DFT results

LuScTa₂O₈ [C2, No. 5], neutral missing Ta atom (site 2 of 2), 24 atoms per supercell by vdW-DF-cx -> total spin magnetic moment of the cell 5 μB, maximum site-projected spin moment 0.897 μB
In₂CS [P3m1, No. 156], (11-20) surface, film 5.7 angstroms in thickness by HSE03 -> ionisation energy 4.98 eV
Cs₄RbF₅ [C2/m, No. 12], (010) surface, film 8.5 angstroms in thickness by PBE -> electron affinity 0.86 eV
CaNi₂Si [P6₃/mmc, No. 194], Cu atom occupying a Ni lattice site, 1 of 16 replaced by PBEsol -> a 3.960 angstrom, c lattice constant 9.721 angstrom, average nearest-neighbor distance at the 6-coordinate dopant site 2.397 angstrom, ΔV/V (per-atom volumes) 0.385 %